Computed values

Crystal  Space group  System  Functional  Distance from the Mg atom to its nearest neighbour, O (charge +2) [Å]  Distance from the Mg atom to its nearest neighbour, O (charge +1) [Å]  Distance from the Mg atom to its nearest neighbour, O (charge 0) [Å]
monoclinic ZrO2  P21/c  interstitial Mg  DD-RSH-CAM  1.88  1.90  1.91